Simulation summary

wurtzite gallium nitride (P63mc, hexagonal), W_Ga, charge +2, spin 1/2, about Cs symmetry, nucleus: Ga with 4 N at 1.92 to 2.00 Å, 3.27 Å from the atom with the most spin, mean of 2 alike by DD-PBE0 on HSE06 geometries => CQ(⁶⁹Ga) 24.4 MHz, net unpaired spin inside the atomic Voronoi polyhedron 0.015 electrons
titanium monosilicide (TiSi) (Pnma, orthorhombic), Ga hopping between interstitial positions, setting with b shortest and a longest by PBEsol on r2SCAN geometries (remark: not checked against measurements) => diffusion barrier along [010] 2.00 eV, migration energy for three-dimensional diffusion 2.15 eV, solution energy at the highest saddle point, relative to bulk Ga 5.99 eV, E_int − E_min, with E_int for the true interstitial and E_min for the lowest-energy form, on a host site 0.20 eV, Em for the direct interstitial mechanism, solute never residing on a host site 1.81 eV
(111)-oriented polar orthorhombic HfO2 (space group Pca2_1) between short-circuited (0001)-oriented ruthenium electrodes, single-domain film of 10 cation planes, atomically sharp contacts to hcp ruthenium strained to match it, polarization with respect to the cubic fluorite phase by LDA on r2SCAN+rVV10 geometries (remark: not checked against measurements) => through-thickness electric field in the film (positive along P, negative against it) 0.9 MV/cm
wurtzite ZnO with Na on 16.7% of the cation sites and Y on 16.7% of the cation sites, stress-free, one quasi-random Zn32Na8Y8O48 cell by r2SCAN+rVV10 (remark: this method missed its lab check) => high-frequency dielectric constant perpendicular to the c axis 3.92, high-frequency dielectric constant parallel to the c axis 3.96